## monoclinic N6 O24 Ti17 (C2)
r²SCAN+U results
formation energy per atom: -2.9 eV/atom

## tetragonal Ba1 Cd4 Pt2 (P42/mnm)
DFT (r2SCAN) results
formation energy per atom: -0.5 eV/atom

## CsLiNpS3 (Cmcm)
r²SCAN+rVV10 results
formation energy per atom: -1.8 eV/atom

## cubic Ni1 Ru1 Sc1 Zn1 (F-43m)
DFT (r2SCAN) results
formation energy per atom: -0.3 eV/atom

## monoclinic Ni1 Sc2 Si1 (P21/m)
DFT (r2SCAN) results
formation energy per atom: -0.7 eV/atom

## tetragonal Ca1 N1 Ni1 Si1 (P4/nmm)
DFT (r2SCAN) results
formation energy per atom: -1.0 eV/atom

## cubic In1 Pd1 Sc1 Zn1 (F-43m)
DFT (r2SCAN) results
formation energy per atom: -0.6 eV/atom

## monoclinic Al1 K1 O7 P2 (P21/c)
DFT (r2SCAN) results
formation energy per atom: -2.7 eV/atom